Calculated properties

amorphous In-Ga-Zn oxide (In:Ga:Zn = 2:2:1), In atom (bonded to 6 O at 2.09 to 2.30 Å), defect-free, quenched sample 3; HSE06 on r2SCAN geometries (remark: such values missed their lab check, which had only other elements; a learned potential made the glass); ¹¹⁵In NQCC (C_Q) -144 MHz
amorphous InGaZnO_x (In/Ga/Zn molar ratio 3/1/1), In atom (bonded to 5 O at 2.06 to 2.21 Å), melt-quench model no. 4, without defects; LAK on r2SCAN geometries (remark: such values missed their lab check, which had only other elements; a learned potential made the glass); ¹¹⁵In NQCC (C_Q) 209 MHz
amorphous InGaZnO_x (In/Ga/Zn molar ratio 2/1/2), In atom (bonded to 6 O at 2.07 to 2.51 Å), melt-quench model no. 2, without defects; LAK on r2SCAN geometries (remark: such values missed their lab check, which had only other elements; a learned potential made the glass); ¹¹⁵In NQCC (C_Q) -297 MHz
amorphous In-Ga oxide (In:Ga = 3:1), In atom (bonded to 6 O at 2.07 to 2.35 Å), defect-free, quenched sample 4; HSE06 on r2SCAN geometries (remark: such values missed their lab check, which had only other elements; a learned potential made the glass); ¹¹⁵In NQCC (C_Q) 74 MHz
amorphous In2O3, In atom (bonded to 5 O; 3.93 Å from the defect) at an O vacancy (charge 0; the missing O was bonded to 4 In; nearest metals In at 1.8 Å, In at 2.0 Å, In at 2.6 Å, In at 3.0 Å and In at 3.7 Å); r2SCAN (remark: such values missed their lab check, which had only other elements; a learned potential made the glass; it may ionize in a larger cell); ¹¹⁵In NQCC (C_Q) -248 MHz; η (EFG) 0.83
amorphous InGaZnO_x (In/Ga/Zn molar ratio 3/1/2), In atom (bonded to 6 O; 3.74 Å from the defect) at an O vacancy (charge 0; the missing O was bonded to 1 In, 2 Ga and 1 Zn; nearest metals In at 1.7 Å, Ga at 2.0 Å, Zn at 2.1 Å, Ga at 2.2 Å and In at 3.7 Å); r2SCAN (remark: such values missed their lab check, which had only other elements; a learned potential made the glass; it may ionize in a larger cell; the sign means little, as η is near 1); ¹¹⁵In NQCC (C_Q) 113 MHz; η (EFG) 0.95
a-InGaZnO4, In atom (bonded to 5 O; 2.69 Å from the defect) at interstitial H (charge +1; as a hydroxyl; nearest metals In at 2.5 Å, In at 2.7 Å, In at 2.7 Å, Ga at 2.7 Å and Ga at 2.8 Å); HSE06 on r2SCAN geometries (remark: such values missed their lab check, which had only other elements; a learned potential made the glass); ¹¹⁵In NQCC (C_Q) 173 MHz
amorphous In-Ga-Zn oxide (In:Ga:Zn = 4:2:3), In atom (bonded to 5 O at 2.06 to 2.52 Å), defect-free, quenched sample 4; r2SCAN with semicore states (remark: such values missed their lab check, which had only other elements; a learned potential made the glass); ¹¹⁵In NQCC (C_Q) -225 MHz
amorphous InGaZnO_x (In/Ga/Zn molar ratio 5/1/3), In atom (bonded to 6 O at 2.07 to 2.26 Å), melt-quench model no. 2, without defects; LAK on r2SCAN geometries (remark: such values missed their lab check, which had only other elements; a learned potential made the glass); ¹¹⁵In NQCC (C_Q) -209 MHz
amorphous InGaZnO_x (In/Ga/Zn molar ratio 5/1/6), In atom (bonded to 6 O; 2.63 Å from the defect) at interstitial H (charge +1; as a hydroxyl; nearest metals In at 2.6 Å, In at 2.6 Å, In at 2.7 Å, In at 2.8 Å and Zn at 3.5 Å); LAK on r2SCAN geometries (remark: such values missed their lab check, which had only other elements; a learned potential made the glass; includes a lasting rearrangement of the glass); ¹¹⁵In NQCC (C_Q) -193 MHz
amorphous InGaO_x (In/Ga = 2/1), In atom (bonded to 5 O at 2.11 to 2.24 Å), melt-quench model no. 2, without defects; HSE06 on r2SCAN geometries (remark: such values missed their lab check, which had only other elements; a learned potential made the glass; the sign means little, as η is near 1); ¹¹⁵In NQCC (C_Q) -196 MHz
amorphous InGaZnO_x (In/Ga/Zn molar ratio 1/2/1), In atom (bonded to 5 O; 3.94 Å from the defect) at an O vacancy (charge 0; the missing O was bonded to 1 In, 2 Ga and 1 Zn; nearest metals Ga at 1.6 Å, In at 1.7 Å, Ga at 2.5 Å, Zn at 2.6 Å and In at 3.8 Å); HSE06 on r2SCAN geometries (remark: such values missed their lab check, which had only other elements; a learned potential made the glass); ¹¹⁵In NQCC (C_Q) 322 MHz
amorphous InZnO_x (In/Zn = 1/3), In atom (bonded to 6 O; 2.81 Å from the defect) at an O vacancy holding two H (charge +2; as one H on metal and a hydroxyl; the missing O was bonded to 2 In and 2 Zn; nearest metals Zn at 1.8 Å, Zn at 2.3 Å, In at 2.5 Å, In at 2.6 Å and Zn at 2.8 Å); HSE06 on r2SCAN geometries (remark: such values missed their lab check, which had only other elements; a learned potential made the glass); ¹¹⁵In NQCC (C_Q) -208 MHz
amorphous In-Ga oxide (In:Ga = 1:1), In atom (bonded to 5 O; 3.25 Å from the defect) at an O vacancy holding one H (charge -1; as H on metal; the missing O was bonded to 3 In; nearest metals In at 1.7 Å, In at 1.9 Å, In at 2.4 Å, Ga at 3.4 Å and In at 3.4 Å); HSE06 on r2SCAN geometries (remark: such values missed their lab check, which had only other elements; a learned potential made the glass; metals trap two of the electrons, and in HSE06 such forms are almost never as stable as charge +1); ¹¹⁵In NQCC (C_Q) 169 MHz
amorphous InZnO_x (In/Zn = 1/1), In atom (bonded to 6 O; to 5 O without the defect; 3.01 Å from the defect) at an O vacancy (charge +2; the missing O was bonded to 2 In and 1 Zn; nearest metals In at 2.1 Å, Zn at 2.2 Å, In at 2.3 Å, Zn at 2.9 Å and In at 2.9 Å); r2SCAN (remark: such values missed their lab check, which had only other elements; a learned potential made the glass); ¹¹⁵In NQCC (C_Q) 341 MHz; η (EFG) 0.17
amorphous In-Ga-Zn oxide (In:Ga:Zn = 10:1:1), In atom (bonded to 6 O at 2.11 to 2.32 Å), defect-free, quenched sample 2; r2SCAN with semicore states (remark: such values missed their lab check, which had only other elements; a learned potential made the glass; the sign means little, as η is near 1); ¹¹⁵In NQCC (C_Q) -171 MHz
amorphous InGaZnO_x (In/Ga/Zn molar ratio 4/1/1), In atom (bonded to 6 O at 2.12 to 2.32 Å), melt-quench model no. 4, without defects; LAK on r2SCAN geometries (remark: such values missed their lab check, which had only other elements; a learned potential made the glass); ¹¹⁵In NQCC (C_Q) 225 MHz
amorphous InGaZnO_x (In/Ga/Zn molar ratio 1/1/2), In atom (bonded to 5 O; 3.27 Å from the defect) at interstitial H (charge -1; as H on metal; nearest metals Zn at 1.5 Å, In at 2.0 Å, In at 3.3 Å, Zn at 3.6 Å and In at 3.7 Å); r2SCAN (remark: such values missed their lab check, which had only other elements; a learned potential made the glass; usually not the lowest form at this charge; includes a lasting rearrangement of the glass; the sign means little, as η is near 1); ¹¹⁵In NQCC (C_Q) 124 MHz; η (EFG) 0.93
amorphous InZnO_x (In/Zn = 2/1), In atom (bonded to 4 O and 1 H; to 5 O without the defect; 1.96 Å from the defect) at interstitial H (charge -1; as H on metal; nearest metals Zn at 1.7 Å, In at 2.0 Å, Zn at 2.7 Å, In at 2.8 Å and In at 3.2 Å); HSE06 on r2SCAN geometries (remark: such values missed their lab check, which had only other elements; a learned potential made the glass; usually not the lowest form at this charge); ¹¹⁵In NQCC (C_Q) -225 MHz
amorphous InZnO_x (In/Zn = 5/1), In atom (bonded to 6 O; 2.57 Å from the defect) at an O vacancy holding two H (charge +2; as one H on metal and a hydroxyl; the missing O was bonded to 3 In; nearest metals In at 2.1 Å, In at 2.1 Å, In at 2.3 Å, In at 3.4 Å and In at 3.6 Å); HSE06 on r2SCAN geometries (remark: such values missed their lab check, which had only other elements; a learned potential made the glass; includes a lasting rearrangement of the glass; the sign means little, as η is near 1); ¹¹⁵In NQCC (C_Q) 177 MHz
amorphous InZnO_x (In/Zn = 1/2), In atom (bonded to 5 O; to 6 O without the defect; 2.42 Å from the defect) at an O vacancy holding one H (charge +1; as H on metal; the missing O was bonded to 2 In and 2 Zn; nearest metals Zn at 2.0 Å, Zn at 2.1 Å, In at 2.1 Å, In at 2.4 Å and Zn at 3.4 Å); r2SCAN (remark: such values missed their lab check, which had only other elements; a learned potential made the glass); ¹¹⁵In NQCC (C_Q) -259 MHz; η (EFG) 0.69
amorphous InGaZnO_x (In/Ga/Zn molar ratio 1/1/4), In atom (bonded to 5 O; 2.56 Å from the defect) at interstitial H (charge +1; as a hydroxyl; nearest metals Zn at 2.3 Å, Ga at 2.5 Å, Zn at 2.5 Å, In at 2.6 Å and Zn at 2.9 Å); LAK on r2SCAN geometries (remark: such values missed their lab check, which had only other elements; a learned potential made the glass; includes a lasting rearrangement of the glass); ¹¹⁵In NQCC (C_Q) 92 MHz
amorphous InGaZnO_x (In/Ga/Zn molar ratio 2/1/3), In atom (bonded to 6 O; 3.12 Å from the defect) at interstitial H (charge +1; as a hydroxyl; nearest metals In at 2.3 Å, Zn at 2.5 Å, In at 2.6 Å, Zn at 3.0 Å and In at 3.1 Å); LAK on r2SCAN geometries (remark: such values missed their lab check, which had only other elements; a learned potential made the glass); ¹¹⁵In NQCC (C_Q) -186 MHz
amorphous In-Ga oxide (In:Ga = 1:2), In atom (bonded to 6 O; 2.70 Å from the defect) at an O vacancy holding two H (charge +2; as one H on metal and a hydroxyl; the missing O was bonded to 1 In and 2 Ga; nearest metals Ga at 1.8 Å, In at 2.1 Å, Ga at 2.2 Å, In at 3.3 Å and Ga at 3.6 Å); LAK on r2SCAN geometries (remark: such values missed their lab check, which had only other elements; a learned potential made the glass; the structure isn't a minimum in HSE06); ¹¹⁵In NQCC (C_Q) -157 MHz